First-principles data

1. amorphous In-Zn mixed oxide with a molar In-to-Zn ratio of 2:1, O atom (bonded to 4 In; 3.68 Å from the defect) at an O vacancy holding one H (charge +1; as H on metal; the missing O was bonded to 2 In and 1 Zn; nearest metals Zn at 1.8 Å, In at 2.1 Å, In at 2.6 Å, In at 3.7 Å and Zn at 3.8 Å): HSE06 on r²SCAN geometries (remark: such values missed their lab check; a learned potential made the glass; includes a lasting rearrangement of the glass; the sign means little, as η is near 1) ¹⁷O quadrupole coupling C_Q (eQV_zz/h) -2.12 MHz
2. amorphous Ga-Zn mixed oxide with a molar Ga-to-Zn ratio of 1:1, O atom (bonded to 2 Ga and 1 Zn; 3.91 Å from the defect) at an O vacancy holding two H (charge +2; as one H on metal and a hydroxyl; the missing O was bonded to 1 Ga and 2 Zn; nearest metals Ga at 1.7 Å, Zn at 2.1 Å, Zn at 2.1 Å, Zn at 2.9 Å and Zn at 3.8 Å): r²SCAN (remark: such values missed their lab check; a learned potential made the glass) ¹⁷O quadrupole coupling C_Q (eQV_zz/h) 5.34 MHz, EFG tensor asymmetry 0.12